- ordered PdIn0.2Al0.8 (space group P4/mmm, tetragonal): r2SCAN meta-GGA states at the Fermi level per eV per atom of its element (Pd 4d) 0.19, states at the Fermi level per eV per atom of its element (In 5s) 0.078, states at the Fermi level per eV per atom of its element (In 5p) 0.30, states at the Fermi level per eV per atom of its element (Al 3p) 0.28